DFT results

Task: estimate the HSE06 result for potassium trisulfide(1 0 0) (Cmc2$_{1}$) (10.8 Å thick layer).
Answer: calculated smallest direct gap 2.564 eV

Q: What does HSE06 give for YNbN$_{2}$(1 0 0) (Pnma) (8.4 Å thick layer)?
A: The calculated smallest direct gap is 0.483 eV.

Task: estimate the HSE06 result for the (0001) surface of Ba3RhC3N3 (P63/m) (5.7 Å film).
Answer: calculated smallest direct gap 0.775 eV

Task: estimate the vdW-DF-C09 result for a two-dimensional crystal of Al$_{2}$Te$_{5}$ (C2/m) (3-layer slab).
Answer: calculated smallest direct gap 1.209 eV

Q: What does GW (G0W0 from r2SCAN) give for a sheet of Al2Si2P3Br3 (P31m) (3 layers)?
A: The calculated smallest direct gap is 3.309 eV.

Task: estimate the HSE06 result for Y4Zr3O12 (R-3).
Answer: calculated smallest direct gap 5.690 eV

Task: estimate the HSE06+D3 result for a two-dimensional crystal of VNICl$_{3}$ (P$\bar{1}$) (2-layer slab).
Answer: calculated smallest direct gap 2.475 eV

Task: estimate the HSE06 result for Cs$_{3}$BAs$_{2}$(1 1 0) (C2/c) (6.7 Å thick layer).
Answer: calculated smallest direct gap 1.557 eV

Q: What does HSE06 give for In$_{3}$Al$_{2}$P$_{2}$As$_{3}$ (Imm2)?
A: The calculated smallest direct gap is 1.462 eV.

Task: estimate the HISS result for Cs$_{2}$PoAt$_{6}$ (Fm$\bar{3}$m).
Answer: calculated smallest direct gap 2.139 eV

Q: What does TM give for a sheet of Pt3PdSe8 (R-3m) (1 layer)?
A: The calculated smallest direct gap is 1.230 eV.

Task: estimate the HISS result for InGa$_{2}$Al$_{2}$P$_{5}$(0 1 0) (Cm) (7.8 Å thick layer).
Answer: calculated smallest direct gap 2.591 eV